Calculated properties

Compound; Space group; System; Method; Remark; Result; observed
ordered YAgHf0.5Zr0.5S4; C2/m; -; DFT (r2SCAN); -; electron effective mass 0.38 mₑ; -
MgAl10O16; R3m; +1.6% uniaxial strain along [1-100]; WC; -; computed minimum direct band gap 4.624 eV; -
ordered Cd0.2Hg0.8Se0.6Te0.4; Cm; -; MACE-MPA-0 (machine-learned potential); -; "VRH shear modulus G 13.63 GPa; Young's modulus E in the Hill approximation 36.44 GPa; VRH Poisson's ratio 0.337; speed of sound (longitudinal, polycrystalline) 2.815 km/s; transverse sound velocity vt of the polycrystalline aggregate 1.395 km/s; Debye characteristic temperature from elastic data 144.8 K"; -
Ag2Se (silver selenide); Cmcm; -; OFR2; -; computed bandgap 0.66 eV; Ag2Se (β): band gap 0.07 eV
Zr2TaMn3; P4/mmm; +1.6% uniaxial strain along [001]; optPBE-vdW; doubtful; spin polarisation near the Fermi level -38.84 %; -
ZrPtAl intermetallic; P-62m; -3% uniaxial strain parallel to [1-100]; MS-B86bl; doubtful: the average over energy may be far from the value at the Fermi level itself, and can even change the other way; average DOS within approximately ±0.2 eV of the Fermi level 0.654 states/eV per atom; -
Hf4N2O5; I4cm; -; DFT (PBEsol); -; "harmonic mean of the directional hole effective masses 1.706 mₑ; VRH shear modulus G 119.2 GPa; Young's modulus E in the Hill approximation 306.2 GPa; C11 452.5 GPa; C12 137.9 GPa; C13 128.7 GPa"; -
palladium platinum tin sulfide (PdPtSn2S6); Cm; -; rev-vdW-DF2; -; harmonic mean of the directional hole effective masses 1.243 mₑ; -
BaMgCu2P2; P-3m1; -; hybrid DFT (HSE06); -; computed bandgap 0.00 eV; -
MnNi5Cu6 intermetallic; Immm; -; SevenNet-0 (machine-learned potential); -; frequency of the lowest Γ-point optical mode (negative values denote imaginary frequencies) 88.51 cm-1; -
Al7P2As2Sb3; R3m; -; MACE-MPA-0 (machine-learned potential); -; B0 69 GPa; -
Y2Ag; P-62m; -; DFT (r2SCAN); -; cell volume per atom 27.6 Å3/atom; -
Fe3AlSiGe; P4/mmm; -; PET-OMat-S (machine-learned potential); -; cell volume per atom 11.4 Å3/atom; -
HfCoGa2 intermetallic; Cmcm; -1% (100) biaxial strain; DFT (r2SCAN); -; "maximum first-shell Co–neighbour separation r_max 2.875 Å; strain along the (100) plane normal 0.940 %"; -
Hf3S5Te; P31m; -; rev-vdW-DF2; -; frequency of the lowest Γ-point optical mode (negative values denote imaginary frequencies) 56.46 cm-1; -
CuSiF6 (copper(II) hexafluorosilicate); R-3; -; PET-OMat-S (machine-learned potential); -; cell volume per atom 11.5 Å3/atom; -
zirconium zinc phosphide (Zr3ZnP); Cmcm; -; DFT (r2SCAN); doubtful: it relaxed to a cell whose proportions differ from the given one's by over 8%; E_form -0.75 eV/atom; -
Ti2ZnN; P63/mmc; +2% biaxial strain in the (0001) plane, other dimensions held; DFT (r2SCAN); -; "average DOS within approximately ±0.2 eV of the Fermi level 0.446 states/eV per atom; energy difference ΔE with respect to the unstrained lattice 11.85 meV/atom; average in-plane stress (σxx + σyy)/2 (tensile > 0) 7.328 GPa"; -
Co (cobalt); I4/mmm; -; DFT (PBEsol); -; total magnetic moment per atom 1.74 Bohr magnetons per atom; Co (P63/mmc): saturation moment per atom 1.72 μB (bulk)
ordered In0.25Ga0.75As0.5P0.5; Pmm2; -; DFT (r2SCAN); -; E_form -0.44 eV/atom; -
ordered Sr0.5Ca0.5Ni2F6; C2/m; -1% (001) biaxial strain; DFT (r2SCAN); -; "maximum local spin moment 1.756 Bohr magnetons; energy difference ΔE with respect to the unstrained lattice 1.092 meV/atom; average in-plane stress (σxx + σyy)/2 (tensile > 0) -1.000 GPa"; -
ordered Ti4Mo0.5W0.5Co3; I4/mmm; lattice fixed to that of Ti8MoWRh6; DFT (r2SCAN); -; "average DOS within approximately ±0.4 eV of the Fermi level 0.728 states/eV per atom; spin polarisation near the Fermi level 29.86 %; maximum local spin moment 1.558 Bohr magnetons"; -
Mg3SnSi2O8; C2/m; -1% (100) biaxial strain; SevenNet-0 (machine-learned potential); -; "energy difference ΔE with respect to the unstrained lattice 1.255 meV/atom; average in-plane stress (σxx + σyy)/2 (tensile > 0) -1.589 GPa"; -
Cd5Hg2S6Se; R3m; -; DFT (r2SCAN); -; "crystal density 5.604 g/cm^3; ⟨dNN⟩ 2.561 Å; lattice parameter along the a axis 4.197 Å; c-axis lattice parameter 71.95 Å; avg. NN distance at the Hg site (4 neighbors) 2.596 Å"; -